First-principles data

- wurtzite aluminum nitride (P63mc), point defect Sb(N), charge +2, spin 1, about Cs symmetry, nucleus: Al with 4 N at 1.84 to 1.95 Å and 1 Al at 2.58 Å, 4.68 Å from the atom with the most spin, mean of 2 alike: HSE06 hybrid DFT (remark: the sign means little, as η is near 1) e²qQ/h of ²⁷Al -8.79 MHz, electric field gradient asymmetry parameter 0.93
- alpha-alumina, C(Al)-Si(Al) complex, charge -1, spin 1/2, about C1 symmetry, nucleus: Al with 6 O at 1.81 to 2.07 Å, 2.82 Å from the atom with the most spin: DD-PBE0 on HSE06 geometries e²qQ/h of ²⁷Al 2.74 MHz, integrated spin magnetization in the atom's Voronoi volume 0.006 electrons